DFT-r2SCAN run on monoclinic HfO₂, nearest-neighbor C_{O}–Nb_{Hf} pair (remark: C_O–Nb_Hf(+5) may not be converged) finished: (+5/+4) thermodynamic transition level above the valence band edge = 1.32 eV
r²SCAN+rVV10 with HSE06 band edges run on Rb₂Zn₂AsP (P6̄m2, no. 187), Al_{Zn}, 1f (2/3, 1/3, z) with z = 0.5 finished: zero-phonon line for hole capture in charge state 0 = 0.93 eV, lattice reorganization energy λ (h⁺ capture, initial q = 0) = 0.44 eV, average phonon energy ⟨ħω⟩ for hole trapping at a defect of charge 0 = 25 meV, Huang–Rhys factor (lower bound) for hole capture in the 0 charge state = 17.1, classical activation energy for non-radiative capture of a hole by the defect with charge 0 = 0.14 eV, PL peak position for radiative hole capture by the 0 charge state = 0.49 eV